First-principles data

formula	symmetry	case	method	remark	result
Hg3Cd4S6Se	R3m	neutral vacant mercury site (Va_Hg) (next to 1 S and 3 Se), 42-atom supercell, referenced to the pure elements	DFT-r2SCAN	-	E_form 2.28 eV
Al2GeTe	I-42d	(110) surface, 19.0 Å film	DFT-HSE06	-	CBM depth below vacuum 4.09 eV
β-MoMgO4	C2/m	silver incorporated on the molybdenum sublattice (Ag_Mo) (site 1 of 2), 1-in-4 replacement	TASK	-	net magnetic moment of the simulation cell (spin only) 3.001 μ_B; maximum site-projected spin moment 0.803 μ_B
black phosphorus (P)	-	bismuth at a substitutional site (Bi_P), 1-in-24 replacement	DFT-r2SCAN	doubtful: it includes the strain energy of another functional's geometry	ΔE_sub 0.58 eV
Cs4KAu5	P4/mmm	(110) surface, 8.8 Å film	DFT-HSE06	-	calculated Eg (direct) 1.429 eV
Pt2TiScCa(100) surface	I-4m2	8.7 Å thick	DFT-PBEsol	-	calculated energy band gap 0.00 eV
MoAl	-	(100) film, about 8 Å thick, with Pt for the outermost Al	DFT-r2SCAN	-	E_vac − EF 4.05 eV
TiCu3Ni2	R3m	-	DFT-PBEsol	-	calculated energy band gap 0.00 eV
Ga4Ag8Sr	P-1	lithium incorporated on the silver sublattice (Li_Ag) (10-fold site), 1-in-16 replacement	DFT (LDA)	doubtful: it includes the strain energy of another functional's geometry	ΔE_sub -0.56 eV
Ti3MoCo2Si2Ge	Pm	-	r2SCAN+rVV10	-	density of states N(E) averaged over approximately EF ± 0.4 eV 0.529 states/eV per atom
L10 NiCo	P4/mmm	neutral oxygen in an interstitial position (O_i), cell size N_atoms = 32	DFT-PBEsol	-	maximum host-atom displacement 0.145 Å
Hf4Ti2Al3C3	C2/c	neutral Al-on-Ti antisite, 24-atom cell, from the pure elements	DFT (LDA)	doubtful: it includes the strain energy of another functional's geometry	E_form 2.15 eV
NbTi4Ge3(101) surface	I4/mcm	9.0 Å thick	DFT-PBEsol	-	E_vac − EF 3.87 eV
Nb2Ti(001) surface	Cmcm	9.5 Å thick	DFT-PBEsol	-	density of states N(E) averaged over approximately EF ± 0.2 eV 1.450 states/eV per atom
HgCd2SSe2(11-20) surface	P3m1	8.5 Å thick	DFT-HSE06	-	ionisation energy 6.17 eV
Ge4SnSiN8	R3m	-	SevenNet-0 (machine-learned potential)	-	ΔEf -0.05 eV per atom
Pt4Rh4V	I4/mmm	-	DFT-HSE06	doubtful: it includes the strain energy of another functional's geometry	ΔEf -0.36 eV per atom
ScYSe2	P-3m1	-	r2SCAN+SOC	-	density of states N(E) averaged over approximately EF ± 0.4 eV 0.599 states/eV per atom
Ir3Rh2	I4/mmm	-	PET-OMAD-S (machine-learned potential)	-	V/N 13.8 Å³/atom
Al2GaN2P	P1	neutral vacant phosphorus site (Va_P) (next to 3 Al and 1 Ga), 24-atom supercell, referenced to the pure elements	DFT (LDA)	doubtful: it includes the strain energy of another functional's geometry	E_form 2.12 eV
dolerophanite (Cu2SO5)	-	fluorine incorporated on the oxygen sublattice (F_O) (site 3 of 4), 1-in-20 replacement	DFT-PBEsol	doubtful	ΔE_sub -0.37 eV
In2ZnTi9	P4/mmm	neutral vacant titanium site (Va_Ti) (site 3 of 4), cell size N_atoms = 24	DFT-PBEsol	-	density of states N(E) averaged over approximately EF ± 0.4 eV 1.246 states/eV per atom
Ti2ScSb	Cmcm	-	DFT-r2SCAN	-	cell length a 4.041 Å; lattice parameter b 19.78 Å; lattice constant c 4.048 Å; D_calc 5.390 g/cm3; average nearest-neighbor distance 2.881 Å; closest atom–atom distance 2.826 Å
TaZrSi	-	thin (001)-oriented layer, ca. 7 Å thick, in the ordered crystal's own setting, outermost Zr sites occupied by Ti	DFT-HSE06	-	density of states N(E) averaged over approximately EF ± 0.2 eV 0.567 states/eV per atom